1. bare W(110), reaction Ru(dmpd)2 → C14H21Ru* + H* (by C-H scission; Ru(dmpd)2 = bis(2,4-dimethylpentadienyl)ruthenium), 1.13 nm² cell, gas at 10 Pa: transition-state theory on r²SCAN+rVV10 (remark: this method missed its lab check on sticking probabilities; crowded by its periodic images; the adsorbed molecule has a nearly broken bond) Arrhenius activation energy referenced to the adsorbed state at 250 °C 0.34 eV, log10 of the forward prefactor in s⁻¹ at 250 °C, with the adsorbed state as the initial state 12.7, log10 k_fwd (k_fwd in s⁻¹, adsorbed reactant) at 250 °C 9.5
2. amorphous SiO₂ surface bearing 4.1 OH groups per nm², reaction O-H* + Hf(NEtMe)4 → O-Hf(NEtMe)3* + HNEtMe (Hf(NEtMe)4 = tetrakis(ethylmethylamido)hafnium) at a full inhibitor layer of trimethoxy(propyl)silane (bound by Si(nPr)(OMe)3 + H* → SiC5H13O2* + CH4O; 2.8 per nm²), less one molecule per cell,, in-plane cell area 1.45 nm², pressure of the gas 10 Pa: transition-state theory on ωB97M-V//r²SCAN+rVV10 (remark: not checked against measurements; crowded by its periodic images; from a constrained structure, not a true saddle; one patch of a glass that a learned potential made; the slab has a lower form; with estimated vibrations) Arrhenius activation energy referenced to the adsorbed state at 250 °C 0.25 eV, log10 k_fwd (k_fwd in s⁻¹, adsorbed reactant) at 250 °C 6.3
3. clean Ru(0001) surface, reaction Ru(PhEt)(Et-chd) → Ru(PhEt)* + Et-chd* (Ru(PhEt)(Et-chd) = (1-ethyl-1,4-cyclohexadiene)(ethylbenzene)ruthenium) at a full inhibitor layer of pyridine (bound by pyridine → pyridine*; 2.5 per nm²), less one molecule per cell,, in-plane cell area 1.57 nm², pressure of the gas 10 Pa: transition-state theory on r²SCAN+rVV10 (remark: not checked against measurements; from a constrained structure, not a true saddle; the top may be a constrained point on the way into the layer; with estimated vibrations) Arrhenius activation energy referenced to the adsorbed state at 250 °C 0.65 eV, log10 of the forward prefactor in s⁻¹ at 250 °C, with the adsorbed state as the initial state 13.1, log10 k_fwd (k_fwd in s⁻¹, adsorbed reactant) at 250 °C 6.8, log10(k_rev/s⁻¹) at 250 °C -1.5, log10 of the reactive uptake coefficient at 250 °C 0.0
4. hydroxylated monoclinic ZrO₂ (1̄11) surface with a bridging OH density of 4.5 nm⁻², reaction O-H* + HfCl4 → O-HfCl3* + HCl at a full inhibitor layer of bis(dimethylamino)dimethylsilane (bound by SiMe2(NMe2)2 + H* → SiC4H12N* + C2H7N; 2.3 per nm²), in-plane cell area 1.33 nm², pressure of the gas 10 Pa: transition-state theory on r²SCAN+rVV10 (remark: not checked against measurements; a higher saddle may lie on the way; from a constrained structure, not a true saddle; the reference layer relaxed to a lower form; the true top may be higher; with estimated vibrations) Arrhenius activation energy referenced to the adsorbed state at 250 °C 2.57 eV, log10 of the forward prefactor in s⁻¹ at 250 °C, with the adsorbed state as the initial state 12.3, log10 k_fwd (k_fwd in s⁻¹, adsorbed reactant) at 250 °C -12.4, log10 of the reactive uptake coefficient at 250 °C -26.5
5. native oxide of molybdenum, modeled as amorphous MoO₃ with 4.1 OH per nm², reaction O-H* + Mo(NMe2)4 → O-Mo(NMe2)3* + HNMe2 (Mo(NMe2)4 = tetrakis(dimethylamido)molybdenum), in-plane cell area 1.46 nm², pressure of the gas 10 Pa: transition-state theory on HSE06-D3(BJ)//r²SCAN+rVV10 (remark: r2SCAN+rVV10 missed its lab check on sticking probabilities; a higher saddle may lie on the way; a structure isn't fully relaxed; an unconfirmed saddle; one patch of a glass that a learned potential made) Arrhenius activation energy referenced to the adsorbed state at 250 °C 1.00 eV, log10 k_fwd (k_fwd in s⁻¹, adsorbed reactant) at 250 °C 2.1, log10 of the reactive uptake coefficient at 250 °C 0.0
6. NH₂/NH-terminated amorphous Si₃N₄ (4.3 NH₂/nm², 4.3 NH/nm²), reaction [C2H4S2]H* + MoCl5 → [C2H4S2]MoCl4* + HCl at a full inhibitor layer of 1,2-ethanedithiol (bound by ethanedithiol + NH2* → C2H5S2* + NH3; 3.4 per nm²), in-plane cell area 1.16 nm², pressure of the gas 10 Pa: transition-state theory on optB88-vdW//r²SCAN+rVV10 (remark: not checked against measurements; its edge-sharing tetrahedra may be unusually reactive; one patch of a glass that a learned potential made; the reference layer relaxed to a lower form; the slab has a lower form; with estimated vibrations) Arrhenius activation energy referenced to the adsorbed state at 400 °C 0.77 eV, log10 k_fwd (k_fwd in s⁻¹, adsorbed reactant) at 400 °C 7.4, log10(k_rev/s⁻¹) at 400 °C 8.2, log10 of the reactive uptake coefficient at 400 °C -1.9
7. amorphous HfO₂ surface bearing 6.7 OH groups per nm², reaction O-H* + Ru(EtCp)2 → O-Ru(EtCp)* + EtCpH (Ru(EtCp)2 = bis(ethylcyclopentadienyl)ruthenium) at a full inhibitor layer of 3-hexyne (bound by hexyne + H* → C6H11*; 2.5 per nm²), in-plane cell area 1.19 nm², pressure of the gas 10 Pa: transition-state theory on optB88-vdW//r²SCAN+rVV10 (remark: not checked against measurements; from a constrained structure, not a true saddle; one patch of a glass that a learned potential made; with estimated vibrations) Arrhenius activation energy referenced to the adsorbed state at 250 °C 2.53 eV, log10 k_fwd (k_fwd in s⁻¹, adsorbed reactant) at 250 °C -11.9, log10 of the reactive uptake coefficient at 250 °C -21.8
8. clean Mo(110) surface, reaction MoCl5 → MoCl4* + Cl* at a full inhibitor layer of 3-hexyne (bound by hexyne → C6H9* + ½ H2; 3.3 per nm²), less one molecule per cell,, in-plane cell area 1.54 nm², pressure of the gas 10 Pa: transition-state theory on optB88-vdW//r²SCAN+rVV10 (remark: not checked against measurements; an unconfirmed saddle; with estimated vibrations) Arrhenius activation energy referenced to the adsorbed state at 400 °C 0.40 eV, log10 k_fwd (k_fwd in s⁻¹, adsorbed reactant) at 400 °C 10.2, log10 of the site-normalized forward reaction rate in s⁻¹ at 400 °C, treating the reaction as irreversible 4.1